r²SCAN ΔSCF on r²SCAN+rVV10 geometries gives a surface Al atom (bonded to 6 Al, and to Cl of the adsorbate; 0.3 Å above the adsorbate-free surface's top heavy atom) beside the adsorbed product of the step SiCl4 → SiCl3* + Cl* on clean (111) surface of aluminum (coverage 0.91 per nm²) (remark: its lab check passed, but had no case like this; the product may have lower forms) a core-level Al 2p3/2 binding energy (from the Fermi level, calibrated to one measured line) of 73.02 eV, a core-level Al 2p3/2 binding-energy shift (relative to the substrate's own line) of 0.37 eV, an initial-state part of the Al 2p3/2 shift (relative to the substrate's own line) of 0.28 eV and a final-state (screening) part of the Al 2p3/2 shift (relative to the substrate's own line) of 0.09 eV.